First-principles data

DFT-HSE06 predicts that a Si dangling bond (backed by three Si, a centre of the Pb family) near the interface of SiO2 on (001) silicon (model 2) (1.3 Å into the Si from interface 2) (remark: one site in one model; shallow levels aren't counted) has an equilibrium charge state at EF = E_VBM of Si of 0.00 e and a thermodynamically stable charge state for EF at the Si CBM of -1 e.